Computed values

DFT-PBEsol predicts that orthorhombic Cu4TiAgPt4 (#47) (biaxially strained by -4.5% in the (100) plane) has a density of states within about 0.2 eV of the Fermi level of 0.412 states/eV per atom, an energy relative to the unstrained cell of 44.93 meV/atom and a mean in-plane stress, positive in tension of -10.98 GPa. hybrid DFT (HSE06) predicts that tetragonal Al2AuPt2Ru (#115) has a density of states within about 0.2 eV of the Fermi level of 0.370 states/eV per atom, an elastic constant C11 of 155.0 GPa, an elastic constant C12 of 176.7 GPa, an elastic constant C13 of 152.1 GPa, an elastic constant C33 of 194.9 GPa and an elastic constant C44 of 60.74 GPa.